Simulation summary

- SrO(100)/BeTe(100) heterojunction: r2SCAN+rVV10 with HSE06 band edges band offset VBM(film) − VBM(substrate) -2.99 eV, band offset CBM(film) − CBM(substrate) -0.60 eV
- F-43m AlSb(111)B on F-43m InAs(111)A, fit 4: r2SCAN+rVV10 with HSE06 band edges (remark: not checked against measurements) band offset VBM(film) − VBM(substrate) 0.17 eV, band offset CBM(film) − CBM(substrate) 1.43 eV; vs measured: the interface of AlSb with InAs: conduction band offset = 1.35 eV (AlSb's edge is the higher, InAs Gamma minimum to AlSb X minima); the interface of InAs with AlSb: valence band offset = 0.11 eV (AlSb's edge is the higher, 300 K)
- Pnma CuSbS2(100) on R-3 SbI3(10-11): r2SCAN+rVV10 with HSE06 band edges band offset VBM(film) − VBM(substrate) 0.78 eV, band offset CBM(film) − CBM(substrate) 0.23 eV
- cubic GeTe(100)/InGaO3(11-20) heterojunction: r2SCAN+rVV10 with HSE06 band edges band offset VBM(film) − VBM(substrate) 3.29 eV, band offset CBM(film) − CBM(substrate) 0.28 eV
- Ba2ZrO4(001)/AlInP2(100) [zincblende (110)] heterojunction: r2SCAN+rVV10 with HSE06 band edges band offset VBM(film) − VBM(substrate) -1.29 eV, band offset CBM(film) − CBM(substrate) 1.13 eV
- P-4m2 InGaAs2(112) [zincblende (110)] on I-42d CdSnAs2(110), fit 3: r2SCAN+rVV10 with HSE06 band edges (remark: not checked against measurements) band offset VBM(film) − VBM(substrate) -0.01 eV, band offset CBM(film) − CBM(substrate) 0.36 eV
- ThO2(111)/La2Si2O7(001) heterojunction: r2SCAN+rVV10 with HSE06 band edges band offset VBM(film) − VBM(substrate) 0.71 eV, band offset CBM(film) − CBM(substrate) -0.21 eV
- InGaAs2(112) [zincblende (110)]/BeTe(110) heterojunction: r2SCAN+rVV10 with HSE06 band edges (remark: not checked against measurements) band offset VBM(film) − VBM(substrate) 0.43 eV, band offset CBM(film) − CBM(substrate) -1.40 eV
- R-3m KTbS2(10-14) on I-42m Cu2ZnSiTe4(001): r2SCAN+rVV10 with HSE06 band edges (remark: 4f levels left out) band offset VBM(film) − VBM(substrate) -1.70 eV, band offset CBM(film) − CBM(substrate) 0.56 eV
- RbAu(100)/NiO(100) heterojunction: r2SCAN+rVV10 with HSE06 band edges band offset VBM(film) − VBM(substrate) 1.71 eV, band offset CBM(film) − CBM(substrate) -2.74 eV
- hexagonal CdS(10-10)/HfSiO4(100) heterojunction: r2SCAN+rVV10 with HSE06 band edges band offset VBM(film) − VBM(substrate) 3.05 eV, band offset CBM(film) − CBM(substrate) -2.05 eV
- cubic ZnS(110)/CaCO3(21-34) heterojunction: r2SCAN+rVV10 with HSE06 band edges band offset VBM(film) − VBM(substrate) 1.90 eV, band offset CBM(film) − CBM(substrate) -1.83 eV
- InP(110)/AlInAs2(100) [zincblende (110)] heterojunction: hybrid DFT (HSE06) (remark: not checked against measurements) band offset VBM(film) − VBM(substrate) -0.28 eV, band offset CBM(film) − CBM(substrate) -0.31 eV
- Sr2Si(001)/InS(100) heterojunction: r2SCAN+rVV10 with HSE06 band edges band offset VBM(film) − VBM(substrate) 1.34 eV, band offset CBM(film) − CBM(substrate) 0.25 eV
- PbSe(100)/Ag2GeS3(010) heterojunction: r2SCAN+rVV10 with HSE06 band edges band offset VBM(film) − VBM(substrate) 0.85 eV
- Fm-3m PbSe(110) on P21/c SrNb2O6(010): r2SCAN+rVV10 with HSE06 band edges band offset VBM(film) − VBM(substrate) 3.49 eV